Relaxed structures from a DFT study of (CH3)2NNH2 adsorbed on Ir(111) precovered with 2.5 Me-amd per nm²

They can include metastable forms and reference structures, such as a clean host or a free molecule. Learned potentials proposed many of the starting structures, and made any amorphous part.

A slab (C18H44Ir150N10), relaxed in rev-vdW-DF2 with the first 100 atoms held:
222
Lattice="13.643 0 0 -6.8215 11.8152 0 0 0 30" pbc="T T F"
Ir 1.364 0.788 6
Ir 4.093 0.788 6
Ir 6.821 0.788 6
Ir 9.55 0.788 6
Ir 12.279 0.788 6
Ir 0 3.151 6
Ir 2.729 3.151 6
Ir 5.457 3.151 6
Ir 8.186 3.151 6
Ir 10.914 3.151 6
Ir -1.364 5.514 6
Ir 1.364 5.514 6
Ir 4.093 5.514 6
Ir 6.822 5.514 6
Ir 9.55 5.514 6
Ir -2.729 7.877 6
Ir 0 7.877 6
Ir 2.729 7.877 6
Ir 5.457 7.877 6
Ir 8.186 7.877 6
Ir -4.093 10.24 6
Ir -1.364 10.24 6
Ir 1.364 10.24 6
Ir 4.093 10.24 6
Ir 6.822 10.24 6
Ir 0 0 8.228
Ir 2.729 0 8.228
Ir 5.457 0 8.228
Ir 8.186 0 8.228
Ir 10.914 0 8.228
Ir -1.364 2.363 8.228
Ir 1.364 2.363 8.228
Ir 4.093 2.363 8.228
Ir 6.822 2.363 8.228
Ir 9.55 2.363 8.228
Ir -2.729 4.726 8.228
Ir 0 4.726 8.228
Ir 2.729 4.726 8.228
Ir 5.457 4.726 8.228
Ir 8.186 4.726 8.228
Ir -4.093 7.089 8.228
Ir -1.364 7.089 8.228
Ir 1.364 7.089 8.228
Ir 4.093 7.089 8.228
Ir 6.821 7.089 8.228
Ir -5.457 9.452 8.228
Ir -2.729 9.452 8.228
Ir 0 9.452 8.228
Ir 2.729 9.452 8.228
Ir 5.457 9.452 8.228
Ir 0 1.575 10.456
Ir 2.729 1.575 10.456
Ir 5.457 1.575 10.456
Ir 8.186 1.575 10.456
Ir 10.914 1.575 10.456
Ir -1.364 3.938 10.456
Ir 1.364 3.938 10.456
Ir 4.093 3.938 10.456
Ir 6.822 3.938 10.456
Ir 9.55 3.938 10.456
Ir -2.729 6.301 10.456
Ir 0 6.301 10.456
Ir 2.729 6.301 10.456
Ir 5.457 6.301 10.456
Ir 8.186 6.301 10.456
Ir -4.093 8.665 10.456
Ir -1.364 8.665 10.456
Ir 1.364 8.665 10.456
Ir 4.093 8.665 10.456
Ir 6.821 8.665 10.456
Ir -5.457 11.027 10.456
Ir -2.729 11.027 10.456
Ir 0 11.027 10.456
Ir 2.729 11.027 10.456
Ir 5.457 11.027 10.456
Ir 1.364 0.788 12.684
Ir 4.093 0.788 12.684
Ir 6.821 0.788 12.684
Ir 9.55 0.788 12.684
Ir 12.279 0.788 12.684
Ir 0 3.151 12.684
Ir 2.729 3.151 12.684
Ir 5.457 3.151 12.684
Ir 8.186 3.151 12.684
Ir 10.914 3.151 12.684
Ir -1.364 5.514 12.684
Ir 1.364 5.514 12.684
Ir 4.093 5.514 12.684
Ir 6.822 5.514 12.684
Ir 9.55 5.514 12.684
Ir -2.729 7.877 12.684
Ir 0 7.877 12.684
Ir 2.729 7.877 12.684
Ir 5.457 7.877 12.684
Ir 8.186 7.877 12.684
Ir -4.093 10.24 12.684
Ir -1.364 10.24 12.684
Ir 1.364 10.24 12.684
Ir 4.093 10.24 12.684
Ir 6.822 10.24 12.684
Ir 8.188 0.017 14.911
Ir -1.36 2.36 14.883
Ir 1.367 2.378 14.905
Ir 4.096 2.384 14.911
Ir 6.837 2.353 14.908
Ir 9.548 2.362 14.914
Ir 0.016 4.72 14.914
Ir 2.732 4.722 14.903
Ir 5.442 4.721 14.907
Ir 8.202 4.717 14.911
Ir 10.905 4.718 14.91
Ir -4.091 7.086 14.881
Ir -1.365 7.103 14.92
Ir 1.364 7.093 14.889
Ir 4.1 7.095 14.904
Ir 6.819 7.107 14.916
Ir -0.01 9.439 14.927
Ir 8.174 9.444 14.908
Ir -2.728 9.453 14.911
Ir 2.731 9.455 14.899
Ir 5.455 9.45 14.939
Ir -4.076 11.806 14.907
Ir -1.376 11.806 14.909
Ir 4.111 11.805 14.915
Ir 6.816 11.803 14.902
Ir 2.72 1.554 17.043
Ir 5.456 1.579 17.048
Ir 6.801 3.963 17.044
Ir 2.712 6.309 17.047
Ir -5.431 11.045 17.049
Ir -0.003 1.577 17.06
Ir 10.941 1.573 17.055
Ir -1.365 3.933 17.052
Ir -2.737 6.308 17.061
Ir -0.001 6.296 17.064
Ir 5.458 6.291 17.069
Ir 8.188 6.297 17.064
Ir -4.112 8.633 17.053
Ir 4.043 8.638 17.122
Ir 1.357 8.659 17.094
Ir 0.028 11.033 17.057
Ir 2.72 11.047 17.058
Ir 8.173 1.587 17.2
Ir 1.359 3.933 17.204
Ir 4.082 3.935 17.198
Ir 9.541 3.934 17.204
Ir -1.377 8.674 17.213
Ir 6.837 8.672 17.199
Ir -2.722 11.038 17.188
Ir 5.478 11.044 17.193
N 3.88 8.661 19.224
N -2.638 10.918 19.248
N 8.164 1.788 19.259
N 9.481 3.721 19.261
N 1.561 3.867 19.268
N 3.904 3.927 19.262
N -1.568 8.838 19.271
N 6.866 8.92 19.273
N 5.676 10.934 19.28
H 3.684 1.124 19.407
H -0.496 3.531 19.407
H 5.979 3.728 19.397
H -2.63 5.117 19.43
H 0.363 11.766 19.435
H 11.187 0.725 19.543
H 7.482 6.946 19.534
H -0.429 7.105 19.473
H 4.289 9.579 19.487
H 4.487 7.919 19.603
H 2.615 6.457 19.718
N 2.537 8.536 19.765
C 8.736 2.814 19.901
C 2.733 3.92 19.912
C -2.204 9.835 19.899
C 6.492 10.046 19.885
C 3.622 0.21 20.017
C 7.332 0.867 20.028
C 7.59 7.914 20.047
H 2.372 10.599 19.976
C 12.06 0.285 20.051
H 12.842 1.066 20.088
C 0.34 3.803 20.068
C 5.131 3.981 20.052
C 10.218 4.696 20.06
C -1.125 7.706 20.076
H 8.675 8.135 20.091
H 2.55 0.048 20.245
H 6.328 1.288 20.221
H 5.323 4.999 20.447
H 9.575 5.536 20.386
H -1.969 7.05 20.359
H 0.093 4.782 20.523
C 2.43 7.261 20.453
C 2.232 9.694 20.59
H 1.414 7.147 20.845
H 0.404 3.042 20.866
H 5.118 3.264 20.892
H 10.689 4.233 20.946
H 1.175 9.642 20.883
H 4.176 0.39 20.955
H 7.8 0.589 20.988
H -0.611 8.031 20.998
H 11.764 0.011 21.08
H 7.19 7.813 21.072
H 3.157 7.183 21.295
C 6.967 10.329 21.295
C 8.511 2.97 21.392
C 2.738 3.975 21.428
C -2.456 9.71 21.389
H -6.511 11.405 21.429
H 2.869 9.75 21.502
H 7.91 9.813 21.499
H 7.506 2.632 21.672
H 8.606 4.017 21.697
H -2.699 8.674 21.653
H -3.292 10.341 21.706
H 1.827 4.443 21.815
H 3.593 4.547 21.802
H 2.801 2.961 21.859
H 9.236 2.38 21.978
H -1.571 10.003 21.981
H 6.234 10.008 22.056

A slab (C18H44Ir150N10), relaxed in rev-vdW-DF2 with the first 100 atoms held:
222
Lattice="13.643 0 0 -6.8215 11.8152 0 0 0 30" pbc="T T F"
Ir 1.364 0.788 6
Ir 4.093 0.788 6
Ir 6.821 0.788 6
Ir 9.55 0.788 6
Ir 12.279 0.788 6
Ir 0 3.151 6
Ir 2.729 3.151 6
Ir 5.457 3.151 6
Ir 8.186 3.151 6
Ir 10.914 3.151 6
Ir -1.364 5.514 6
Ir 1.364 5.514 6
Ir 4.093 5.514 6
Ir 6.822 5.514 6
Ir 9.55 5.514 6
Ir -2.729 7.877 6
Ir 0 7.877 6
Ir 2.729 7.877 6
Ir 5.457 7.877 6
Ir 8.186 7.877 6
Ir -4.093 10.24 6
Ir -1.364 10.24 6
Ir 1.364 10.24 6
Ir 4.093 10.24 6
Ir 6.822 10.24 6
Ir 0 0 8.228
Ir 2.729 0 8.228
Ir 5.457 0 8.228
Ir 8.186 0 8.228
Ir 10.914 0 8.228
Ir -1.364 2.363 8.228
Ir 1.364 2.363 8.228
Ir 4.093 2.363 8.228
Ir 6.822 2.363 8.228
Ir 9.55 2.363 8.228
Ir -2.729 4.726 8.228
Ir 0 4.726 8.228
Ir 2.729 4.726 8.228
Ir 5.457 4.726 8.228
Ir 8.186 4.726 8.228
Ir -4.093 7.089 8.228
Ir -1.364 7.089 8.228
Ir 1.364 7.089 8.228
Ir 4.093 7.089 8.228
Ir 6.821 7.089 8.228
Ir -5.457 9.452 8.228
Ir -2.729 9.452 8.228
Ir 0 9.452 8.228
Ir 2.729 9.452 8.228
Ir 5.457 9.452 8.228
Ir 0 1.575 10.456
Ir 2.729 1.575 10.456
Ir 5.457 1.575 10.456
Ir 8.186 1.575 10.456
Ir 10.914 1.575 10.456
Ir -1.364 3.938 10.456
Ir 1.364 3.938 10.456
Ir 4.093 3.938 10.456
Ir 6.822 3.938 10.456
Ir 9.55 3.938 10.456
Ir -2.729 6.301 10.456
Ir 0 6.301 10.456
Ir 2.729 6.301 10.456
Ir 5.457 6.301 10.456
Ir 8.186 6.301 10.456
Ir -4.093 8.665 10.456
Ir -1.364 8.665 10.456
Ir 1.364 8.665 10.456
Ir 4.093 8.665 10.456
Ir 6.821 8.665 10.456
Ir -5.457 11.027 10.456
Ir -2.729 11.027 10.456
Ir 0 11.027 10.456
Ir 2.729 11.027 10.456
Ir 5.457 11.027 10.456
Ir 1.364 0.788 12.684
Ir 4.093 0.788 12.684
Ir 6.821 0.788 12.684
Ir 9.55 0.788 12.684
Ir 12.279 0.788 12.684
Ir 0 3.151 12.684
Ir 2.729 3.151 12.684
Ir 5.457 3.151 12.684
Ir 8.186 3.151 12.684
Ir 10.914 3.151 12.684
Ir -1.364 5.514 12.684
Ir 1.364 5.514 12.684
Ir 4.093 5.514 12.684
Ir 6.822 5.514 12.684
Ir 9.55 5.514 12.684
Ir -2.729 7.877 12.684
Ir 0 7.877 12.684
Ir 2.729 7.877 12.684
Ir 5.457 7.877 12.684
Ir 8.186 7.877 12.684
Ir -4.093 10.24 12.684
Ir -1.364 10.24 12.684
Ir 1.364 10.24 12.684
Ir 4.093 10.24 12.684
Ir 6.822 10.24 12.684
Ir 2.729 0.02 14.905
Ir -1.366 2.383 14.913
Ir 1.38 2.351 14.911
Ir 4.092 2.363 14.906
Ir 6.826 2.361 14.88
Ir 9.552 2.378 14.907
Ir -2.724 4.727 14.911
Ir -0.018 4.717 14.909
Ir 2.747 4.711 14.902
Ir 5.445 4.718 14.909
Ir 8.204 4.721 14.917
Ir -4.093 7.093 14.883
Ir -1.359 7.103 14.911
Ir 1.365 7.095 14.891
Ir 4.099 7.091 14.898
Ir 6.822 7.107 14.916
Ir -2.713 9.446 14.91
Ir 5.452 9.448 14.943
Ir 8.173 9.446 14.905
Ir 0.003 9.451 14.934
Ir 2.731 9.454 14.903
Ir -1.352 11.809 14.905
Ir 1.351 11.801 14.91
Ir 4.108 11.807 14.914
Ir 6.806 11.806 14.905
Ir 5.484 1.583 17.044
Ir 1.345 3.959 17.045
Ir 2.708 6.278 17.05
Ir -5.435 11.039 17.044
Ir -2.758 11.044 17.047
Ir -0.004 1.578 17.052
Ir 8.185 1.577 17.059
Ir 10.902 1.552 17.052
Ir 6.822 3.931 17.057
Ir -2.745 6.332 17.051
Ir 0.009 6.303 17.063
Ir 5.471 6.29 17.061
Ir 8.191 6.299 17.063
Ir 1.383 8.649 17.105
Ir 4.051 8.621 17.118
Ir -4.095 8.66 17.065
Ir 2.718 11.051 17.06
Ir 2.726 1.586 17.195
Ir -1.368 3.935 17.193
Ir 4.091 3.937 17.2
Ir 9.552 3.939 17.204
Ir -1.378 8.679 17.195
Ir 6.839 8.674 17.205
Ir -0.02 11.036 17.208
Ir 5.469 11.041 17.196
N 3.807 8.599 19.215
N 2.813 1.756 19.255
N 4.049 3.745 19.264
N 9.772 3.915 19.264
N -1.529 3.958 19.253
N -1.309 8.85 19.251
N 6.81 8.901 19.279
N 5.639 10.927 19.285
N -0.357 10.984 19.254
H 1.388 0.245 19.399
H 7.736 3.503 19.437
H 0.523 3.595 19.415
H 4.984 5.6 19.42
H 11.15 0.723 19.504
H -1.598 6.806 19.522
H 7.46 6.932 19.494
H 4.278 9.473 19.516
H 7.675 0.841 19.55
H 2.265 6.53 19.625
H 4.307 7.796 19.622
N 2.422 8.619 19.68
H 5.968 1.126 19.935
C 3.497 2.706 19.902
C 10.944 4.023 19.9
C -1.031 10.004 19.867
C 6.402 10.006 19.91
C 11.994 0.271 20.049
C 6.784 0.378 20.004
C 2.136 0.732 20.043
C -0.299 3.975 20.041
C -1.837 7.745 20.044
H 2.427 10.69 19.97
H 12.776 1.049 20.133
C 8.558 3.86 20.074
C 4.752 4.739 20.069
H -2.94 7.79 20.136
C 7.472 7.867 20.073
C 2.095 7.36 20.337
H 8.533 8.116 20.265
H 5.719 4.359 20.448
H -0.023 5.001 20.354
H -3.989 11.756 20.381
H 8.271 4.859 20.455
H 1.026 7.376 20.587
C 2.259 9.772 20.559
H 1.614 1.159 20.917
H 8.661 3.165 20.927
H -0.372 3.332 20.937
H 4.146 5.087 20.924
H 1.231 9.778 20.933
H 6.96 7.693 21.037
H 7.004 0.171 21.065
H -1.391 7.709 21.054
H 4.822 11.806 21.059
H 2.696 7.208 21.262
C -1.54 10.217 21.281
C 3.662 2.607 21.406
C 10.945 4.245 21.4
H -2.455 9.635 21.445
H 2.963 9.731 21.419
C 6.782 10.204 21.363
H -1.78 11.274 21.446
H 7.781 9.793 21.553
H 6.798 11.265 21.627
H 4.652 2.966 21.713
H -1.818 4.82 21.71
H 10.054 4.801 21.713
H 3.559 1.575 21.755
H 2.91 3.218 21.935
H 10.956 3.291 21.954
H 6.08 9.697 22.047
H -0.811 9.917 22.053

A slab (C18H44Ir150N10), relaxed in rev-vdW-DF2 with the first 100 atoms held:
222
Lattice="13.643 0 0 -6.8215 11.8152 0 0 0 30" pbc="T T F"
Ir 1.364 0.788 6
Ir 4.093 0.788 6
Ir 6.821 0.788 6
Ir 9.55 0.788 6
Ir 12.279 0.788 6
Ir 0 3.151 6
Ir 2.729 3.151 6
Ir 5.457 3.151 6
Ir 8.186 3.151 6
Ir 10.914 3.151 6
Ir -1.364 5.514 6
Ir 1.364 5.514 6
Ir 4.093 5.514 6
Ir 6.822 5.514 6
Ir 9.55 5.514 6
Ir -2.729 7.877 6
Ir 0 7.877 6
Ir 2.729 7.877 6
Ir 5.457 7.877 6
Ir 8.186 7.877 6
Ir -4.093 10.24 6
Ir -1.364 10.24 6
Ir 1.364 10.24 6
Ir 4.093 10.24 6
Ir 6.822 10.24 6
Ir 0 0 8.228
Ir 2.729 0 8.228
Ir 5.457 0 8.228
Ir 8.186 0 8.228
Ir 10.914 0 8.228
Ir -1.364 2.363 8.228
Ir 1.364 2.363 8.228
Ir 4.093 2.363 8.228
Ir 6.822 2.363 8.228
Ir 9.55 2.363 8.228
Ir -2.729 4.726 8.228
Ir 0 4.726 8.228
Ir 2.729 4.726 8.228
Ir 5.457 4.726 8.228
Ir 8.186 4.726 8.228
Ir -4.093 7.089 8.228
Ir -1.364 7.089 8.228
Ir 1.364 7.089 8.228
Ir 4.093 7.089 8.228
Ir 6.821 7.089 8.228
Ir -5.457 9.452 8.228
Ir -2.729 9.452 8.228
Ir 0 9.452 8.228
Ir 2.729 9.452 8.228
Ir 5.457 9.452 8.228
Ir 0 1.575 10.456
Ir 2.729 1.575 10.456
Ir 5.457 1.575 10.456
Ir 8.186 1.575 10.456
Ir 10.914 1.575 10.456
Ir -1.364 3.938 10.456
Ir 1.364 3.938 10.456
Ir 4.093 3.938 10.456
Ir 6.822 3.938 10.456
Ir 9.55 3.938 10.456
Ir -2.729 6.301 10.456
Ir 0 6.301 10.456
Ir 2.729 6.301 10.456
Ir 5.457 6.301 10.456
Ir 8.186 6.301 10.456
Ir -4.093 8.665 10.456
Ir -1.364 8.665 10.456
Ir 1.364 8.665 10.456
Ir 4.093 8.665 10.456
Ir 6.821 8.665 10.456
Ir -5.457 11.027 10.456
Ir -2.729 11.027 10.456
Ir 0 11.027 10.456
Ir 2.729 11.027 10.456
Ir 5.457 11.027 10.456
Ir 1.364 0.788 12.684
Ir 4.093 0.788 12.684
Ir 6.821 0.788 12.684
Ir 9.55 0.788 12.684
Ir 12.279 0.788 12.684
Ir 0 3.151 12.684
Ir 2.729 3.151 12.684
Ir 5.457 3.151 12.684
Ir 8.186 3.151 12.684
Ir 10.914 3.151 12.684
Ir -1.364 5.514 12.684
Ir 1.364 5.514 12.684
Ir 4.093 5.514 12.684
Ir 6.822 5.514 12.684
Ir 9.55 5.514 12.684
Ir -2.729 7.877 12.684
Ir 0 7.877 12.684
Ir 2.729 7.877 12.684
Ir 5.457 7.877 12.684
Ir 8.186 7.877 12.684
Ir -4.093 10.24 12.684
Ir -1.364 10.24 12.684
Ir 1.364 10.24 12.684
Ir 4.093 10.24 12.684
Ir 6.822 10.24 12.684
Ir 8.189 0.016 14.911
Ir -1.36 2.36 14.883
Ir 1.367 2.378 14.905
Ir 4.096 2.384 14.911
Ir 6.838 2.353 14.908
Ir 9.549 2.362 14.914
Ir 0.016 4.72 14.914
Ir 2.732 4.723 14.904
Ir 5.442 4.721 14.908
Ir 8.202 4.717 14.911
Ir 10.905 4.718 14.91
Ir -4.091 7.086 14.881
Ir -1.365 7.103 14.919
Ir 1.365 7.093 14.888
Ir 4.1 7.095 14.905
Ir 6.819 7.107 14.917
Ir -0.011 9.44 14.923
Ir 5.455 9.45 14.94
Ir 8.174 9.444 14.908
Ir -2.728 9.453 14.91
Ir 2.732 9.454 14.9
Ir -4.075 11.806 14.907
Ir -1.376 11.806 14.909
Ir 4.112 11.805 14.916
Ir 6.816 11.803 14.902
Ir 2.721 1.553 17.044
Ir 5.458 1.578 17.049
Ir 6.802 3.962 17.045
Ir 2.711 6.311 17.048
Ir -5.429 11.045 17.048
Ir -0.002 1.578 17.06
Ir 10.942 1.573 17.055
Ir -1.364 3.932 17.053
Ir -2.736 6.308 17.062
Ir 0 6.296 17.063
Ir 5.459 6.291 17.07
Ir 8.188 6.297 17.064
Ir -4.111 8.633 17.053
Ir 4.041 8.636 17.128
Ir 1.357 8.661 17.087
Ir 0.029 11.033 17.056
Ir 2.721 11.044 17.06
Ir 8.175 1.587 17.199
Ir 1.36 3.933 17.203
Ir 4.083 3.934 17.198
Ir 9.541 3.934 17.204
Ir -1.374 8.673 17.211
Ir 6.839 8.673 17.2
Ir -2.72 11.036 17.189
Ir 5.48 11.045 17.192
N 3.911 8.664 19.236
N -2.633 10.911 19.248
N 8.18 1.78 19.259
N 9.476 3.728 19.262
N 1.561 3.869 19.268
N 3.904 3.915 19.262
N -1.543 8.84 19.268
N 6.88 8.929 19.273
N 5.688 10.942 19.28
H 3.674 1.113 19.409
H -0.501 3.558 19.405
H 5.978 3.704 19.393
H -2.66 5.152 19.43
H 0.434 11.73 19.441
H 11.199 0.732 19.545
H 7.503 6.957 19.538
H -0.349 7.144 19.465
H 4.309 9.594 19.474
H 4.548 7.944 19.608
H 2.656 6.448 19.691
N 2.593 8.524 19.827
C 8.741 2.812 19.901
C 2.733 3.909 19.912
C -2.183 9.833 19.898
C 6.511 10.059 19.883
C 3.622 0.198 20.02
C 12.076 0.296 20.048
C 7.371 0.84 20.028
C 7.613 7.928 20.046
H 12.857 1.078 20.075
C 0.339 3.817 20.067
C 5.131 3.949 20.053
C 10.198 4.713 20.062
C -1.056 7.727 20.073
H 8.697 8.152 20.08
H 2.443 10.577 20.13
H 6.353 1.232 20.212
H 2.554 0.028 20.255
H 9.541 5.54 20.395
H -1.875 7.047 20.373
H 0.105 4.797 20.527
H 5.328 4.959 20.467
C 2.505 7.224 20.465
C 2.332 9.648 20.711
H 0.393 3.052 20.862
H 5.115 3.217 20.879
H 10.682 4.255 20.943
H 1.503 7.1 20.893
H 4.18 0.383 20.955
H 7.84 0.582 20.993
H -0.537 8.074 20.985
H 11.79 0.026 21.081
H 7.221 7.831 21.074
H 1.291 9.584 21.058
H 3.264 7.105 21.274
C 6.993 10.347 21.288
C 8.515 2.964 21.393
C 2.736 3.949 21.428
C -2.418 9.713 21.391
H -6.486 11.424 21.418
H 7.939 9.833 21.488
H 3.013 9.668 21.593
H 7.516 2.612 21.672
H 8.596 4.013 21.697
H -2.625 8.671 21.667
H -3.272 10.319 21.708
H 2.77 2.929 21.848
H 1.836 4.436 21.818
H 3.604 4.495 21.812
H 9.249 2.385 21.978
H -1.54 10.042 21.974
H 6.265 10.028 22.054

A slab (C18H44Ir150N10), relaxed in rev-vdW-DF2 with the first 100 atoms held:
222
Lattice="13.643 0 0 -6.8215 11.8152 0 0 0 30" pbc="T T F"
Ir 1.364 0.788 6
Ir 4.093 0.788 6
Ir 6.821 0.788 6
Ir 9.55 0.788 6
Ir 12.279 0.788 6
Ir 0 3.151 6
Ir 2.729 3.151 6
Ir 5.457 3.151 6
Ir 8.186 3.151 6
Ir 10.914 3.151 6
Ir -1.364 5.514 6
Ir 1.364 5.514 6
Ir 4.093 5.514 6
Ir 6.822 5.514 6
Ir 9.55 5.514 6
Ir -2.729 7.877 6
Ir 0 7.877 6
Ir 2.729 7.877 6
Ir 5.457 7.877 6
Ir 8.186 7.877 6
Ir -4.093 10.24 6
Ir -1.364 10.24 6
Ir 1.364 10.24 6
Ir 4.093 10.24 6
Ir 6.822 10.24 6
Ir 0 0 8.228
Ir 2.729 0 8.228
Ir 5.457 0 8.228
Ir 8.186 0 8.228
Ir 10.914 0 8.228
Ir -1.364 2.363 8.228
Ir 1.364 2.363 8.228
Ir 4.093 2.363 8.228
Ir 6.822 2.363 8.228
Ir 9.55 2.363 8.228
Ir -2.729 4.726 8.228
Ir 0 4.726 8.228
Ir 2.729 4.726 8.228
Ir 5.457 4.726 8.228
Ir 8.186 4.726 8.228
Ir -4.093 7.089 8.228
Ir -1.364 7.089 8.228
Ir 1.364 7.089 8.228
Ir 4.093 7.089 8.228
Ir 6.821 7.089 8.228
Ir -5.457 9.452 8.228
Ir -2.729 9.452 8.228
Ir 0 9.452 8.228
Ir 2.729 9.452 8.228
Ir 5.457 9.452 8.228
Ir 0 1.575 10.456
Ir 2.729 1.575 10.456
Ir 5.457 1.575 10.456
Ir 8.186 1.575 10.456
Ir 10.914 1.575 10.456
Ir -1.364 3.938 10.456
Ir 1.364 3.938 10.456
Ir 4.093 3.938 10.456
Ir 6.822 3.938 10.456
Ir 9.55 3.938 10.456
Ir -2.729 6.301 10.456
Ir 0 6.301 10.456
Ir 2.729 6.301 10.456
Ir 5.457 6.301 10.456
Ir 8.186 6.301 10.456
Ir -4.093 8.665 10.456
Ir -1.364 8.665 10.456
Ir 1.364 8.665 10.456
Ir 4.093 8.665 10.456
Ir 6.821 8.665 10.456
Ir -5.457 11.027 10.456
Ir -2.729 11.027 10.456
Ir 0 11.027 10.456
Ir 2.729 11.027 10.456
Ir 5.457 11.027 10.456
Ir 1.364 0.788 12.684
Ir 4.093 0.788 12.684
Ir 6.821 0.788 12.684
Ir 9.55 0.788 12.684
Ir 12.279 0.788 12.684
Ir 0 3.151 12.684
Ir 2.729 3.151 12.684
Ir 5.457 3.151 12.684
Ir 8.186 3.151 12.684
Ir 10.914 3.151 12.684
Ir -1.364 5.514 12.684
Ir 1.364 5.514 12.684
Ir 4.093 5.514 12.684
Ir 6.822 5.514 12.684
Ir 9.55 5.514 12.684
Ir -2.729 7.877 12.684
Ir 0 7.877 12.684
Ir 2.729 7.877 12.684
Ir 5.457 7.877 12.684
Ir 8.186 7.877 12.684
Ir -4.093 10.24 12.684
Ir -1.364 10.24 12.684
Ir 1.364 10.24 12.684
Ir 4.093 10.24 12.684
Ir 6.822 10.24 12.684
Ir 0.003 0.001 14.915
Ir 5.447 0.018 14.948
Ir 8.191 0.004 14.872
Ir -1.343 2.353 14.912
Ir 1.355 2.351 14.914
Ir 4.094 2.363 14.919
Ir 6.811 2.355 14.911
Ir 9.552 2.384 14.911
Ir 0.004 4.746 14.908
Ir 2.741 4.718 14.906
Ir 5.443 4.714 14.912
Ir 8.186 4.725 14.907
Ir 10.899 4.718 14.907
Ir -1.351 7.08 14.903
Ir 1.361 7.092 14.912
Ir 4.098 7.09 14.88
Ir 6.835 7.075 14.912
Ir 9.535 7.08 14.909
Ir -5.455 9.45 14.879
Ir 0.015 9.448 14.908
Ir 2.717 9.442 14.918
Ir -2.722 9.461 14.893
Ir 5.457 9.47 14.915
Ir -4.077 11.811 14.911
Ir 4.114 11.803 14.913
Ir 10.889 1.579 17.049
Ir -1.357 3.94 17.044
Ir 6.825 3.944 17.044
Ir -2.714 6.322 17.047
Ir -1.379 8.675 17.037
Ir 2.708 1.564 17.061
Ir 8.2 1.56 17.058
Ir 1.362 3.944 17.051
Ir 2.757 6.305 17.052
Ir 5.446 6.316 17.065
Ir 4.098 8.642 17.064
Ir -4.104 8.662 17.061
Ir 6.822 8.667 17.057
Ir -5.444 11 17.059
Ir 0.028 11.027 17.058
Ir 2.722 11.042 17.061
Ir -0.007 1.575 17.192
Ir 5.477 1.611 17.212
Ir 4.091 3.944 17.191
Ir 9.561 3.946 17.193
Ir -0.011 6.315 17.194
Ir 8.191 6.298 17.197
Ir 1.349 8.668 17.207
Ir -2.752 11.005 17.193
Ir 5.459 11.033 17.205
N -0.086 1.427 19.256
N 5.505 1.916 19.301
N 4.119 3.814 19.264
N 9.49 4.108 19.253
N 8.232 6.083 19.255
N -0.023 6.516 19.252
N 1.194 8.517 19.274
N -2.434 11.04 19.337
N 5.615 11.185 19.268
H 7.208 0.698 19.406
H 10.995 2.669 19.42
H 0.787 3.319 19.365
H -1.074 4.718 19.388
H 2.991 5.579 19.355
H 4.585 9.371 19.423
H 2.336 10.26 19.42
H -1.465 10.689 19.388
H 4.431 0.241 19.534
H 7.426 7.995 19.46
H -3.674 8.571 19.455
H -5.098 10.654 19.56
C 13.009 0.395 19.909
C 4.813 2.895 19.926
C 8.773 5.039 19.894
C 0.526 7.546 19.907
C 0.543 2.484 20.04
C 10.201 3.105 20.045
C 3.42 4.836 20.045
C -0.858 5.594 20.016
C 7.461 7.052 20.028
C 6.598 1.312 20.083
C 1.748 9.604 20.078
C 5.108 10.081 20.079
H 6.412 6.721 20.161
H -2.054 8.644 20.201
H -1.836 6.048 20.275
C -3.098 8.969 20.327
H 9.54 2.272 20.351
N -3.156 10.417 20.423
H 1.499 2.149 20.49
H 7.252 2.083 20.523
H 0.955 10.228 20.534
C -4.516 10.919 20.477
H 2.322 0.2 20.568
H 2.586 4.411 20.634
H 5.931 9.526 20.57
H 4.108 5.368 20.727
H -0.115 2.868 20.837
H 6.234 0.658 20.899
H 10.673 3.544 20.942
H -0.363 5.246 20.939
H 2.412 9.229 20.874
H 4.401 10.426 20.852
H 7.911 7.26 21.013
H -3.508 8.548 21.259
C 13.001 0.401 21.425
C 4.833 2.948 21.44
C 8.544 4.896 21.386
C 0.374 7.594 21.416
H -5.003 10.487 21.363
H 8.656 3.856 21.708
H 7.531 5.223 21.652
H -0.652 7.345 21.715
H 12.053 0.83 21.797
H 0.177 0.996 21.839
H 3.853 3.244 21.833
H 5.567 3.689 21.801
H 0.611 8.576 21.829
H 6.262 11.205 21.834
H 5.095 1.979 21.877
H 1.041 6.855 21.893
H 9.252 5.508 21.971
